formula, symmetry, case, method, remark, result
KAsH4, #5, -, WC, doubtful: it includes the strain energy of another functional's geometry, E_f 0.04 eV/atom
α-TiAu, -, uniaxial strain ∥ [001]: +1.6%, vdW-DF, -, mean density of states in a window of roughly ±0.2 eV centred on EF 0.544 states/eV per atom; Fermi velocity averaged over the Fermi surface 4.006 10⁵ m/s
Mn2GeSe4, #121, uniaxial strain ∥ [001]: -1.6%, HSE12s, -, me* 0.58 m₀
ordered Cd0.2Hg0.6Mg0.2S, #160, at a pressure of 1.5 GPa, PBEsol+D3(BJ), -, average volume per atom 23.9 A^3/atom
ordered Cd0.4Hg0.2Zn0.4Se, #160, -, r2SCAN, -, E_f -0.66 eV/atom
Ca2Cu5Al2, #123, -, HSE06, -, theoretical band gap 0.00 eV
Y4Ag3Zn, #123, (001) in-plane biaxial strain of +2%, WC, -, theoretical band gap 0.00 eV
Fe4Ni3Mn, #47, -, PET-OMat-S (machine-learned potential), -, shear modulus (VRH average) 84.62 GPa; aggregate Young's modulus Y (VRH) 202.6 GPa; Poisson's ratio (Voigt–Reuss–Hill average) 0.197; longitudinal sound speed in the polycrystalline material 5.147 km s⁻¹; transverse sound velocity vt of the polycrystalline aggregate 3.161 km s⁻¹; ΘD (elastic) 465.1 K
Sc2Pd6B, #225, -, PET-MAD-S 1.6 (machine-learned potential), -, E_f -0.81 eV/atom
ordered CdS0.25Se0.5Te0.25, #115, "+1% strain along the [001] axis, no transverse cell relaxation", HSE06, -, average distance from each atom to its closest neighbor 2.661 Å; minimum first-shell coordination distance d_min of Cd 2.592 Å; distance from cadmium to the furthest atom in its first coordination sphere 2.813 Å
CuAlSiTe4, #82, "-3% (001) biaxial strain, out-of-plane dimension fixed", HSE06, -, average distance from each atom to its closest neighbor 2.533 Å; minimum first-shell coordination distance d_min of Si 2.513 Å; distance from silicon to the furthest atom in its first coordination sphere 2.513 Å
stannite-type MgCu2SnS4, -, -, r2SCAN, -, average volume per atom 20.6 A^3/atom